crystal, space group, case, theory, remark, result
GaAs, F-43m, "tin on the gallium sublattice at the Ga core of a vacancy-type Frank partial, Burgers vector 1/3⟨111⟩, line along ⟨110⟩, fault plane (111), lowest core structure found, one defect per 16.0 Å of line", dielectric-dependent r²SCAN hybrid on r²SCAN geometries, "the same calculation in r2SCAN missed its lab check in Si; includes the potential of a charged line, which depends on the cell", binding energy to the dislocation in charge state +1 (positive = attractive) 0.41 eV
SiC, P63mc, "Nb on Si's site at the Si core of the basal 90° Shockley partial, 4H polytype, Burgers vector 1/3⟨1-100⟩, line along ⟨11-20⟩, glide plane (0001), core structure: glide set, with the double-period reconstruction, one defect per 12.3 Å of line", r2SCAN, this method missed its lab check in Si, binding energy to the dislocation in charge state +1 (positive = attractive) 1.06 eV; binding energy to the dislocation in charge state 0 (positive = attractive) 1.54 eV; binding energy to the dislocation in charge state -1 (positive = attractive) 1.71 eV
GaP, F-43m, "As dopant on the Ga sublattice at the P-core Lomer dislocation (pure edge), Burgers vector 1/2⟨110⟩, line along ⟨110⟩, glide plane (001), core structure: 5/7 ring, one defect per 15.4 Å of line", r2SCAN, "this method missed its lab check in Si; may be much too strong, as the cell's other dislocations add to the shear; the crystal between the cell's cores is strongly sheared", "binding energy to the dislocation (positive = attractive) for a mid-gap Fermi level, charge state 0 at the core and +1 in the bulk 1.21 eV; binding energy to the dislocation in charge state +1 (positive = attractive) 0.59 eV; binding energy to the dislocation in charge state 0 (positive = attractive) 1.15 eV; binding energy to the dislocation in charge state -1 (positive = attractive) 1.98 eV"
InP, F-43m, "interstitial F at the In core of the 90° Shockley partial, Burgers vector 1/6⟨112⟩, line along ⟨110⟩, glide plane (111), core structure: glide set, with the double-period reconstruction, one defect per 16.7 Å of line", r2SCAN, "this method missed its lab check in Si; includes the potential of a charged line, which depends on the cell", "defect–dislocation interaction energy, attraction counted as positive, Fermi energy 0.54 eV above the valence band edge 1.49 eV; defect–dislocation interaction energy, attraction counted as positive, Fermi energy 1.03 eV above the valence band edge 0.51 eV"